Within rev-vdW-DF2, the dissociation of adsorbed Al(N(CH<sub>3</sub>)<sub>2</sub>)2F into adsorbed Al(N(CH<sub>3</sub>)<sub>2</sub>)2 and F on Al-terminated Ni<sub>2</sub>Al<sub>3</sub>(10-11) is found to have a breaking Al-F bond distance at the TS of 3.33 Å, a magnitude of the TS imaginary frequency with the slab atoms held fixed of 82 cm^-1 and a zero-point energy correction to the forward activation energy of -0.02 eV.